DFT results

| Formula | Case | Functional | Remark | n-type Schottky barrier shift at the top interface with respect to the stoichiometric case [eV] |
|---|---|---|---|---|
| short-circuited Mo(110)/Pca2_1-Hf0.5Zr0.5O2(001)/Mo(110) heterostructure | 8 cation planes thick, ordered alloy, bcc Mo strained to fit the film, abrupt single-domain model, polarization counted from cubic fluorite, with Ta in place of all the outermost cations and 1/2 O added for each outermost cation at its top interface, polarized away from the top interface | LDA on r2SCAN+rVV10 geometries | not checked against measurements | 0.38 |
| a shorted capacitor of polar (Pca21) Hf0.5Zr0.5O2 (111) between Ru(0001) electrodes | 6 cation planes thick, ordered alloy, hcp Ru strained to fit the film, abrupt single-domain model, polarization counted from cubic fluorite, with Al in place of all the outermost cations and 1/2 O removed for each outermost cation at its top interface, polarized away from the top interface | TASK on r2SCAN+rVV10 geometries | not checked against measurements | 0.14 |
| a shorted capacitor of wurtzite Al0.67Sc0.33N (0001) between Pt(111) electrodes | 8 cation planes thick, ordered alloy with zigzag chains of the rarer cation, fcc Pt strained to fit the film, abrupt single-domain model, with Mg in place of all the outermost cations at its top interface, polarized away from the top interface | r2SCAN+rVV10 | not checked against measurements | 0.30 |
| a shorted capacitor of polar (Pca21) Hf0.5Zr0.5O2 (001) between W(110) electrodes | 8 cation planes thick, ordered alloy, bcc W strained to fit the film, abrupt single-domain model, polarization counted from cubic fluorite, with 1 O added for each outermost cation at its top interface, polarized away from the top interface | r2SCAN+rVV10 | not checked against measurements | 0.49 |